DFT results

hafnium zirconate (space group Pc, No. 7), Si–vacancy complex (Si(Hf)–V(O)), 2Hf+1Zr-coordinated O site (mean 2.11 Å), net spin polarization 0 μB in the 0 charge state and 1 μB in the -1 charge state, 0 state taken in its metastable configuration | DD-r2SCAN (remark: one vibration describes it poorly; such barriers missed their lab check, and real ones can be far lower) | Marcus barrier for electron capture in charge state 0: 0.01 eV
orthorhombic silicon carbodiimide nitride (space group Aea2, No. 41), vanadium on the C site | r2SCAN with HSE06 band edges (remark: such peaks were too low in GaN; this method missed its lab check on levels) | peak photon energy emitted if electron capture by the +1 charge state is radiative: 2.42 eV
θ-aluminum(III) oxide, vacancy–H complex (V(O)–H(i)), charge 0, spin 1/2, on the O site with 3 Al at a mean 1.79 Å, about Cs symmetry, nucleus: Al with 3 O at 1.76 to 1.80 Å and 1 H at 1.93 Å, with the most spin, mean of 2 alike | HSE06 hybrid DFT (remark: this charge is never the stable one; the isotropic part lacks core polarization) | ²⁷Al principal hyperfine constant Aii (smallest in magnitude): 398 MHz | intermediate-magnitude principal value of the ²⁷Al hyperfine tensor: 399 MHz | aluminum-27 A-tensor principal value with the largest magnitude: 477 MHz
the reaction AlH3(N(CH3)3)* → AlH2(N(CH3)3)* + H* on Al-terminated Al3Ta(110) precovered with 7.2 Cl per nm², 1.4 nm² cell | optB88-vdW//rev-vdW-DF2 (remark: the same calculation in rev-vdW-DF2 missed its lab check on clean surfaces' barriers; the surface itself rearranges; an adsorbed state may be short-lived; the layer has a lower arrangement that the search missed; may include a further rebuilding of the surface) | forward activation barrier from the adsorbed reactant: 0.08 eV
a-InZnO (In:Zn = 1:1), In atom (bonded to 6 O; 3.97 Å from the defect) at interstitial H (charge -1; as H on metal; nearest metals In at 1.8 Å, Zn at 2.6 Å, In at 3.1 Å, Zn at 3.1 Å and Zn at 3.1 Å) | LAK on r2SCAN geometries (remark: such values missed their lab check, which had only other elements; a learned potential made the glass; usually not the lowest form at this charge; the sign means little, as η is near 1) | C_Q (e²qQ/h) of ¹¹⁵In: -70 MHz
unfunctionalized RuAl(110), ordered monolayer of the thiol C6H5F9S (R-SH → RS* + ½ H2, R = 1H,1H,2H,2H-perfluorohexyl), 3.19 molecules/nm², 2 per cell | rev-vdW-DF2 (remark: this kind of calculation missed its lab check; r2SCAN+rVV10's magnetism here may be an artefact; such tilts were far too large) | average chain tilt angle with respect to the surface normal: 44 degrees
wet chemical oxidation of the Si-Si bond of Si(SiH3)F2-SiH3 (Si cluster model) with aqueous H2O2, multistep oxidation in 1 M etchant with 4 extra explicit solvent waters | PBE0-D3(BJ)/SMD//B3LYP-D4 (remark: this method missed its lab check; the change with temperature is unreliable) | log10 of the Eyring rate constant per bond (s⁻¹) at 80 °C and 1 M etchant: 4.6
magnesium monoxide, B–Sc complex (B(Mg)–Sc(Mg)), charge -1, spin 1/2, about Cs symmetry, nucleus: Mg with 6 O at 2.05 to 2.12 Å, 3.31 Å from the atom with the most spin | HSE06 hybrid DFT (remark: the isotropic part lacks core polarization) | ²⁵Mg isotropic hyperfine coupling constant: -3.79 MHz | axial component b of the ²⁵Mg hyperfine tensor (A∥ = A_iso + 2b): -0.29 MHz
bare W(110), surface W atom (bonded to 10 W, and to 2 C and Co of the adsorbate; 0.1 Å below the adsorbate-free surface's top heavy atom; one of 2 alike) beside the adsorbed product of the step CCTBA → CO* + C11H10Co2O5* (CCTBA dissociates at its Co-C bond), coverage 0.88 per nm² | r2SCAN+rVV10 (remark: the product may have lower forms) | length of the shortest tungsten–tungsten bond: 2.62 Å | d_max(W–W): 3.19 Å | minimum W–C bond distance to the adsorbed species: 2.09 Å | largest W(surface)–C(adsorbate) bond distance: 2.31 Å | W–Co bond length to the adsorbate: 2.42 Å
anatase TiO2 with 1 Gd for Ti and 1 interstitial H in 16 formula units, lowest arrangement found, stress-free, space group Pm, the ideal anatase cell's axes a ≤ b | r2SCAN+rVV10 (remark: not checked against measurements; functionals disagree on whether it's polar; includes local shifts around the defects) | polar displacement parallel to a averaged over titanium sites: 0.000 Å | b component of the average Ti polar displacement: 0.006 Å | average c-axis polar displacement of titanium atoms: 0.007 Å | ionic polarisation (point-charge model, formal valences): 0.2 μC/cm2
monoclinic hafnium(IV) oxide, Nb on the Hf site (Nb(Hf)), ground-state structure at each charge state q | DD-r2SCAN (remark: the supercell may bias an open shell's anisotropy; not checked against measurements) | lowest principal value of the elastic dipole tensor for q = -1, EF = E_VBM (positive = expansive): 0.5 eV | second-largest principal value of the elastic dipole tensor Pij at q = -1 with the Fermi level at the valence band edge (positive sign for expansion): 2.0 eV | highest principal component of the elastic dipole tensor, P_max (charge state -1, Fermi level at the valence band maximum, positive for expansion of the host): 7.2 eV
amorphous In-Ga-Zn-O (In:Ga:Zn = 4:1:1), In atom (bonded to 6 O at 2.07 to 2.48 Å), quenched, defect-free, sample ID 7 | HSE06 on r2SCAN geometries (remark: such values missed their lab check, which had only other elements; a learned potential made the glass) | C_Q (e²qQ/h) of ¹¹⁵In: -259 MHz